Computed values

TASK predicts that the oxygen vacancy (V_O) close to the interface of ZnO(11-20) with amorphous Al2O3 (site in the amorphous Al2O3 film, 5.3 Å off interface 2, CN = 3 (Al)) (remark: one site in one model; one charge is only metastable; a nearby site is lower; a lower state of another sort isn't counted; not converged with the cell's size; a lower structure may be missing; the same calculation in HSE06 missed its lab check) has an energy of the +2/+1 transition level relative to the valence-band edge of ZnO of 4.19 eV and an energy of the +2/0 transition level relative to the valence-band edge of ZnO of 3.07 eV.